Computed values

1. SiH3OC(CH3)(CHC(CH3)(O))/Rh(111): optB88-vdW//rev-vdW-DF2 (remark: the same calculation in rev-vdW-DF2 missed its lab check; a lower, chelated state may have been missed; some starts fell apart, so it may be short-lived) surface binding energy of the adsorbate, Eb (negative if bound) -1.84 eV, E_form using CH4, H2O, SiH4 and H2 gases as references 3.16 eV
2. SiMe3(NHSiMe3) adsorbed on bare Pt(111), coverage 0.94 per nm², intact: rev-vdW-DF2 (remark: the same calculation in r2SCAN+rVV10 missed its lab check; at best metastable, as a reacted form is lower in r2SCAN+rVV10) adsorption energy, negative when adsorption is favourable -0.90 eV
3. Se(SiMe3)2 adsorbed on hydroxylated α-Al2O3(0001), with 15.3 bridging OH per nm², coverage 0.73 per nm², intact: rev-vdW-DF2//r2SCAN+rVV10 (remark: not checked against measurements) adsorption energy, negative when adsorption is favourable -0.80 eV
4. F/monolayer MoS2 (freestanding), coverage 0.72 per nm²: RPBE-D3//r2SCAN+rVV10 (remark: not checked against measurements) adsorption energy, negative when adsorption is favourable -1.44 eV, E(adsorbate/surface) − E(surface) − ½E(F2) -0.46 eV
5. SiBr4 adsorbed on the Si-terminated (112) surface of tetragonal WSi2: rev-vdW-DF2 (remark: this method missed its lab check) surface binding energy of the adsorbate, Eb (negative if bound) -0.53 eV, formation energy relative to HBr(g), SiH4(g) and H2(g) -3.52 eV
6. MeCHO adsorbed on Co(0001), with a full layer of H in fcc hollows, coverage 1.19 per nm², intact: vdW-DF2 (remark: not checked against measurements; at best metastable, as a reacted form is lower in r2SCAN+rVV10) adsorption energy, negative when adsorption is favourable -0.26 eV
7. RuO2 adsorbed on Ru(0001) with an N precoverage of 5.9 nm⁻², 1.02 nm² cell: optB88-vdW//rev-vdW-DF2 (remark: the same calculation in rev-vdW-DF2 missed its lab check on clean surfaces) surface binding energy of the adsorbate, Eb (negative if bound) -3.99 eV, ΔE_ads relative to the clean surface (positive = weaker adsorption) 0.97 eV
8. AlH3(N(CH3)3) adsorbed on Al/Ni-terminated NiAl(110) precovered with 3.2 CH2CHCH2 per nm², 0.94 nm² cell: RPBE//rev-vdW-DF2 (remark: the same calculation in rev-vdW-DF2 missed its lab check on clean surfaces) surface binding energy of the adsorbate, Eb (negative if bound) -0.09 eV, ΔE_ads relative to the clean surface (positive = weaker adsorption) 0.97 eV
9. Ta(NtBu)(NEt2)3 adsorbed on Si0.5Ge0.5(100)-(2×1), with one H on each dimer atom, coverage 0.41 per nm², intact: ωB97M-V//r2SCAN+rVV10 (remark: not checked against measurements; one random arrangement of the alloy) adsorption energy, negative when adsorption is favourable -1.00 eV
10. SiH2(NMe2)2 adsorbed on Si(100)-(2×1), with one OH and one H on each dimer, and every OH on the same side of the row, coverage 0.85 per nm², intact: HSE06-D3//r2SCAN+rVV10 (remark: not checked against measurements) adsorption energy, negative when adsorption is favourable -0.88 eV
11. SiHI3(ads) on NbSi2(10-12) with Si termination: RPBE//rev-vdW-DF2 (remark: the same calculation in rev-vdW-DF2 missed its lab check; an adsorbate has partly split; some starts fell apart, so it may be short-lived) surface binding energy of the adsorbate, Eb (negative if bound) -0.04 eV, formation energy relative to HI(g), SiH4(g) and H2(g) -1.84 eV
12. EtOH adsorbed on bare amorphous InGaZnO4, coverage 0.86 per nm², intact: HSE06-D3//r2SCAN+rVV10 (remark: not checked against measurements; one small patch, and a learned potential made the glass) adsorption energy, negative when adsorption is favourable -1.65 eV
13. Ru(tmm)(CO)3 adsorbed on Ru/Si-terminated CsCl-type RuSi(110) precovered with 2.4 tmm per nm², 1.7 nm² cell, tmm: trimethylenemethane: RPBE//rev-vdW-DF2 (remark: the same calculation in rev-vdW-DF2 missed its lab check on clean surfaces) surface binding energy of the adsorbate, Eb (negative if bound) 0.30 eV, ΔE_ads relative to the clean surface (positive = weaker adsorption) -0.15 eV
14. H2O adsorbed on α-cristobalite SiO2(101) with 4.9 Cl per nm², coverage 0.61 per nm², intact: RPA@PBEsol//r2SCAN+rVV10 (remark: not checked against measurements) adsorption energy, negative when adsorption is favourable -0.17 eV
15. MoCl5 adsorbed on Mo(111): RPBE//rev-vdW-DF2 (remark: the same calculation in rev-vdW-DF2 missed its lab check; some starts fell apart, so it may be short-lived) surface binding energy of the adsorbate, Eb (negative if bound) -4.98 eV, formation energy w.r.t. Mo(s) + HCl(g) + H2(g) -5.47 eV
16. SO2 on clean RuAl(110), coverage 1.00 per nm², intact: r2SCAN+rVV10 (remark: this method missed its lab check) adsorption energy, negative when adsorption is favourable -2.59 eV